Simulation summary

[DD-PBE0 on HSE06 geometries] baddeleyite-type HfO2, tellurium-for-oxygen substitution (Te_O), S = 1/2 center of charge +1 and roughly C1 symmetry, on the O site coordinated by 3 Hf at 2.08 Å on average (remark: this charge is never the stable one): net spin on all the Hf atoms = 0.12 electrons, net spin on all the O atoms = 0.42 electrons, net spin on all the Te atoms = 0.46 electrons